First-principles data

When BaHgI (R-3m) is calculated with vdW-DF-cx, the formation enthalpy is -1.10 eV per atom.